First-principles data

LaCoGe [P4/nmm]; DFT (r2SCAN); shear modulus: 35 GPa; Young's modulus: 87 GPa
orthorhombic silver sulfide (Ag₂S) [No. 63]; DFT (r2SCAN); shear modulus: 9 GPa; Young's modulus: 26 GPa
orthorhombic nickel germanide [No. 62]; DFT (PBEsol); shear modulus: 69 GPa; Young's modulus: 180 GPa
Ba2InSbTe5 [Pnma]; r2SCAN+rVV10; shear modulus: 17 GPa; Young's modulus: 43 GPa
hexagonal calcium oxide (CaO) [No. 194]; r2SCAN+rVV10; shear modulus: 35 GPa; Young's modulus: 95 GPa [observed: CaO (Fm-3m): Young's modulus = 200 GPa (ceramic); CaO (rock salt, Fm-3m): shear modulus = 81.4 GPa (298 K, Hill average of single-crystal constants, ultrasonic pulse)]
cubic magnesium oxide (MgO) [No. 225]; DFT (r2SCAN); shear modulus: 135 GPa; Young's modulus: 319 GPa [observed: shear modulus = 128 GPa, Young's modulus = 294.7 GPa (ceramic, 298 K, sample density 3.506 g/cm3)]
tetragonal Ba₄Fe₂S₄I₅ [No. 87]; DFT (r2SCAN); shear modulus: 15 GPa; Young's modulus: 38 GPa
monoclinic In₃Te₂Se₂ [No. 12]; DFT (PBEsol); shear modulus: 21 GPa; Young's modulus: 55 GPa
hexagonal magnesium boron nitride (Mg₃BN₃) [No. 185]; DFT (r2SCAN); shear modulus: 42 GPa; Young's modulus: 112 GPa
monoclinic KTbGeS₄ [No. 4]; DFT (r2SCAN); shear modulus: 16 GPa; Young's modulus: 39 GPa
monoclinic Sc₆GeSe₅ [No. 12]; DFT (r2SCAN); shear modulus: 51 GPa; Young's modulus: 126 GPa
orthorhombic Rh₆Zn₅Ga [No. 65]; DFT (r2SCAN); shear modulus: 89 GPa; Young's modulus: 233 GPa